crystal	symmetry	case	functional	result
wurtzite SnC	-	-	MACE-MPA-0 (machine-learned potential)	heat of formation 0.74 eV/atom
Fe2Co4Ni	C2/m	-	PET-OMat-S (machine-learned potential)	cell volume per atom 11.1 Å³ per atom
GaAlBi2	P3m1	(11-20) surface, 6.7 Å film	PBE+D3	CBM depth below vacuum 4.38 eV
Hf3Zr2N5	R-3m	-	MACE-MPA-0 (machine-learned potential)	elastic stiffness coefficient c44 147.8 GPa; VRH Poisson's ratio 0.294
WMoSeTe3	P3m1	substitutional bromine impurity at the tellurium site (site 3 of 3), 1 in every 12 substituted	rev-vdW-DF2	substitution energy E_sub -0.01 eV
Y2AlSi2	C2/m	neutral yttrium vacancy, biaxial ε_∥ = +1.5% on (001), 35 atoms/cell	DFT-LDA	density of states N(E) averaged over approximately E_F ± 0.4 eV 0.503 states/eV per atom
Fe5Co2Pt2Ni	P2/m	-	MACE-MPA-0 (machine-learned potential)	cell volume per atom 12.7 Å³ per atom
L12 PdPt3	-	(111) slab, 4.6 Å thick film	EAM (force field)	specific surface energy 2.03 J/m^2